[PBE0-D3(BJ)] gas-phase reaction LaBr2 → LaBr + Br: La-Br distance to the leaving ligand in the reactant = 2.700 Å, total Wiberg-Mayer bond order to the leaving ligand = 1.14, relaxed force constant of the bond that breaks = 146 N/m, Bader charge on the leaving ligand in the reactant = -0.68 e, electronic dissociation energy to unrelaxed fragments = 463 kJ/mol